Al6TiW (P4/mmm), neutral antisite tungsten on the titanium sublattice, relative to the pure elements, supercell of 32 atoms by revTPSS (remark: doubtful: it includes the strain energy of another functional's geometry) => formation energy 1.20 eV
manganese disulfide (MnS2) (Pa-3), neutral manganese-site vacancy, 24-atom supercell, Mn-rich conditions by MACE-MPA-0 (machine-learned potential) => formation energy 1.59 eV
eta2-AlCu, neutral antisite aluminum on the copper sublattice (site 1 of 3), 30-atom supercell, Al-rich conditions by r2SCAN => formation energy 0.48 eV
ordered Hf0.5Zr0.5C (R-3m), neutral carbon-site vacancy, relative to the pure elements, supercell of 28 atoms by PBEsol => formation energy 1.29 eV
aluminum nitride (AlN), neutral nitrogen-site vacancy, -0.5% biaxial (0001) strain, 36-atom supercell, N-rich conditions by MACE-MPA-0+D3(BJ) (machine-learned potential) => formation energy 5.63 eV
CdS6Zn5 (P3m1), neutral sulfur-site vacancy (site 1 of 6), relative to the pure elements, supercell of 36 atoms by PBEsol => formation energy 3.73 eV
ZrTi2N3 (P-3m1), neutral Zr-on-Ti antisite, 24-atom cell, from the pure elements by MACE-MPA-0 (machine-learned potential) => formation energy 0.46 eV
Ga7AlP8 (P3m1), neutral Al-on-Ga antisite (site 6 of 7), 48-atom cell, from the pure elements by MACE-MPA-0 (machine-learned potential) => formation energy -0.38 eV